With r²SCAN+D4, we obtain for a neutral Zn vacancy (site 1 of 3) in MgZn3O4 (P21/m) (32-atom cell, from the pure elements) a formation energy of 5.10 eV. With DFT (r2SCAN), we obtain for an I dopant on a Te site (I_Te) (next to 1 Cd and 3 Hg) in Cd3HgS2Te2 (R3m) (1 of 8 replaced) a lattice constant a of 4.409 Å, a lattice constant c of 43.65 Å, a mean distance from the doped site to its 4 nearest neighbours of 3.094 Å and a change in volume per atom of 1.444 %.